Task: estimate the HSE06-D3(BJ)//r2SCAN+rVV10 result for the reaction O-B(OEt)2* + H2O → O-B(OH)(OEt)* + EtOH (co-reactant's ligand exchange; following O-H* + B(OEt)3 → O-B(OEt)2* + EtOH; the grafted B is bonded to one O of the surface) on SiO2(101) (α-cristobalite, 4.9 single silanols/nm²) (lateral cell size 1.63 nm²).
Answer: slab LUMO energy relative to vacuum after the reaction step (any gaseous product removed) -1.16 eV

Task: estimate the HSE06-D3(BJ)//r2SCAN+rVV10 result for the reaction GeH3SiH3(g) + H* → SiH3* + GeH4(g) (exchange with a surface group; the molecule's Si atom gives one of its own H atoms to the leaving group, and takes the surface's) at a surface Si atom on H-saturated Si(001)-(2×1) surface (lateral cell size 2.36 nm²) (remark: its k-points omit Γ, so the gap may be too wide).
Answer: slab LUMO energy relative to vacuum after the reaction step (any gaseous product removed) -3.22 eV

Task: estimate the HSE06-D3(BJ)//r2SCAN+rVV10 result for the reaction O-H* + ZrCp(NMe2)3 → O-Zr(C5H5)(NMe2)2* + HNMe2 (first ligand exchange) on a-InGaZnO4 at a surface coverage of 6.9 OH/nm² (lateral cell size 1.16 nm²) (remark: one patch of a glass that a learned potential made).
Answer: slab LUMO energy relative to vacuum after the reaction step (any gaseous product removed) -3.01 eV

Task: estimate the r2SCAN+rVV10 result for the etch step (*Ge)2(*GeH)Ge(SH) + HF(g) → (*Ge)2(*GeH)GeF + H2S(g) (HF replacing SH) on germanium (100)-(2×1) surface whose dimers each carry one SH and one H, with SH always on the same side of the row (at the Ge coordinated before reaction to one S (2.27 Å) and three Ge (2.45, 2.46, 2.51 Å), the 2.27 Å bond breaking, 1.28 nm² cell) (remark: its k-points omit Γ, so the gap may be too wide).
Answer: lowest unoccupied energy level of the slab relative to vacuum after the reaction step and removal of any gaseous product -4.07 eV

Q: What does HSE06-D3(BJ)//r2SCAN+rVV10 give for the etch step *Ga + *OH + HBr(g) → *Ga-Br + H2O(g) (HBr turning OH into H2O; once the site has reacted with 1 HBr) on bare β-Ga2O3(010) (1.37 nm² cell) (remark: the surface is metastable, as it has a lower form)?
A: The lowest unoccupied energy level of the slab relative to vacuum after the reaction step and removal of any gaseous product is -4.47 eV.